First-principles data

ZnSiP2 in P3m1 by PBE+D3(BJ) → density of states within about 0.2 eV of the Fermi level 0.229 states/eV per atom, mean Fermi velocity 3.765 10⁵ m/s